## stannite CuZn2GaSe4(110)
r²SCAN results
surface energy per unit area: 0.4 J m-2

## LiTaO2(0001) [P63/mmc]
r²SCAN results
remark: may be polar
surface energy per unit area: 2.2 J m-2

## MnNiSi2 [P21], (001) surface
r²SCAN results
surface energy per unit area: 1.7 J m-2

## Au2Bi(311) [Fd-3m]
r²SCAN+D4 results
remark: perhaps lowered by a distortion
surface energy per unit area: 0.9 J m-2

## Y2SeS2 [Immm], (103) surface
r²SCAN+rVV10 results
surface energy per unit area: 0.7 J m-2

## V3Mo2B6(101) [Cmmm]
r²SCAN results
surface energy per unit area: 3.0 J m-2

## Y2MnS4(001) [Cmc21]
r²SCAN results
surface energy per unit area: 0.7 J m-2

## Ti3NiO(131) [Cmcm], without spin polarization
GGA-PBEsol results
surface energy per unit area: 2.2 J m-2

## P2Cl4(104) [P21/c]
r²SCAN+rVV10 results
surface energy per unit area: 0.1 J m-2

## K2BaF4(001) [I41/amd]
r²SCAN results
remark: may be polar
surface energy per unit area: 0.8 J m-2

## Mn2Fe5Al(001) [P4/mmm]
r²SCAN results
surface energy per unit area: 2.3 J m-2

## Y4NiGe8 [Pmm2], (112) surface, no spin
r²SCAN results
surface energy per unit area: 1.0 J m-2

## Fe7Ni3(310) [C2/m]
r²SCAN results
surface energy per unit area: 2.5 J m-2

## SrSiO3 [Pm-3m], (211) surface
r²SCAN results
surface energy per unit area: 0.5 J m-2

## TbRhO3(021) [Pnma]
r²SCAN+U results
surface energy per unit area: 2.0 J m-2

## In2SnS(001) [I-42d]
r²SCAN results
surface energy per unit area: 0.5 J m-2

## orthorhombic SiSe2(010)
r²SCAN+rVV10 results
surface energy per unit area: 0.1 J m-2

## C3N3Cl3 [C2/c], (201) surface
r²SCAN+D4 results
surface energy per unit area: 0.1 J m-2

## C6H14N4(11-1) [P21/c]
r²SCAN+rVV10 results
surface energy per unit area: 0.2 J m-2

## TiV5(21-1) [C2/m]
GGA-PBEsol results
surface energy per unit area: 2.4 J m-2

## Cu2Cr3TiS8 [R-3m], (01-12) surface
r²SCAN results
surface energy per unit area: 0.7 J m-2

## Co3Ga2Sn2 [Immm], (103) surface
r²SCAN results
surface energy per unit area: 1.1 J m-2

## Nb4GaC2 [P63/mmc], (10-11) surface
r²SCAN results
surface energy per unit area: 2.5 J m-2

## Sn5S6(100) [P-1]
r²SCAN results
surface energy per unit area: 0.1 J m-2